Computed values

| formula | system | method | work function [eV] |
|---|---|---|---|
| Co (cobalt metal) | (0001)-oriented film, approximately 8 Å thick, with Ni on the outermost Co sites | DFT (PBE) | 4.93 |